First-principles data

GaAl$_{3}$Eu (I4mm) was studied in PBE, where its density equals 4.872 g/cm³, its mean distance to the nearest neighbour equals 2.712 Å, its lattice constant a equals 4.316 Å, its lattice constant c equals 11.08 Å, its mean distance from Ga to its 4 nearest neighbours equals 2.598 Å and its mean distance from Al to its 4 nearest neighbours equals 2.629 Å.
SnPbCs$_{2}$BrCl$_{5}$ (P4/mmm) was studied in PBEsol, where its density equals 4.001 g/cm³, its mean distance to the nearest neighbour equals 3.010 Å, its lattice constant a equals 7.852 Å, its lattice constant c equals 5.714 Å, its mean distance from Br to its 2 nearest neighbours equals 2.857 Å and its mean distance from Cl to its 2 nearest neighbours equals 2.792 Å.
Within PBE, CoFeCdSb$_{2}$P$_{6}$O$_{24}$ (R3) is found to have a density of 3.758 g/cm³, a mean distance to the nearest neighbour of 1.615 Å, a lattice constant a of 8.464 Å, a lattice constant c of 22.23 Å, a mean distance from Fe to its 6 nearest neighbours of 2.025 Å and a mean distance from Co to its 6 nearest neighbours of 2.015 Å.
Within PBEsol, AlBP$_{2}$ (P-4m2) is found to have a density of 2.637 g/cm³, a mean distance to the nearest neighbour of 2.110 Å, a mean distance from B to its 4 nearest neighbours of 2.043 Å and a mean distance from Al to its 4 nearest neighbours of 2.313 Å.
Within PBE, LiBiO3 (R-3) is found to have a density of 6.705 g/cm³, a mean distance to the nearest neighbour of 2.116 Å, a lattice constant a of 5.531 Å, a lattice constant c of 14.80 Å and a mean distance from Bi to its 3 nearest neighbours of 2.119 Å.
ZnMg$_{4}$CdSe$_{6}$ (P3m1) was studied in LDA, where its density equals 4.150 g/cm³, its mean distance to the nearest neighbour equals 2.514 Å, its lattice constant a equals 4.135 Å, its lattice constant c equals 20.24 Å, its mean distance from Zn to its 4 nearest neighbours equals 2.472 Å and its mean distance from Mg to its 4 nearest neighbours equals 2.535 Å.
Ga$_{3}$Au$_{3}$Sb$_{2}$ (Pmm2) was studied in PBE, where its density equals 9.195 g/cm³, its mean distance to the nearest neighbour equals 2.631 Å, its lattice constant a equals 4.633 Å, its lattice constant b equals 8.067 Å, its lattice constant c equals 5.043 Å and its mean distance from Ga to its 4 nearest neighbours equals 2.669 Å.
Within PBEsol, Mg$_{3}$Cu$_{3}$P$_{4}$ (P-43m) is found to have a density of 3.680 g/cm³, a mean distance to the nearest neighbour of 2.397 Å, a lattice constant a of 5.592 Å and a mean distance from Mg to its 8 nearest neighbours of 2.682 Å.